1. monoclinic hafnium(IV) oxide, Lu-on-Hf substitution adjacent to a Lu-on-Hf substitution, spin-polarized, total moment 0 μB at charge state 0 and 1 μB at charge state -1, not the lowest-energy structure but a metastable one at charge state -1: DD-r²SCAN (remark: one charge is never the lowest (negative U); the carrier changes its orbital on the way; one vibration describes it poorly; from an extrapolated curve; such barriers missed their lab check, and real ones can be far lower) classical barrier for electron capture at charge state 0 (configuration-coordinate diagram) 0.00 eV, Marcus-theory energy barrier to electron capture, initial charge 0 0.09 eV
2. baddeleyite (zirconium(IV) oxide), Sr-on-Zr substitution, μ_tot(q = +1) = 1 μB, μ_tot(q = 0) = 0 μB: hybrid DFT (HSE06) (remark: the same atoms are lower as another defect; such barriers missed their lab check, and real ones can be far lower) classical barrier for electron capture at charge state +1 (configuration-coordinate diagram) 2.00 eV
3. alpha-Al2O3 (R-3c), Mg on Al's site next to a vacancy of O, net spin 0 μB at charge +1 and 1 μB at charge 0: DFT (r2SCAN) (remark: from an extrapolated curve; such barriers missed their lab check, and real ones can be far lower) classical barrier for electron capture at charge state +1 (configuration-coordinate diagram) 1.17 eV
4. tetragonal rutile tin(IV) oxide, Sn vacancy defect, μ_tot(q = -3) = 1 μB, μ_tot(q = -4) = 0 μB: DD-r²SCAN (remark: an unsure charge correction; the carrier changes its orbital on the way; such barriers missed their lab check, and real ones can be far lower) classical barrier for electron capture at charge state -3 (configuration-coordinate diagram) 0.06 eV, Marcus-theory energy barrier to electron capture, initial charge -3 0.05 eV, Marcus-theory energy barrier to hole capture, initial charge -4 0.61 eV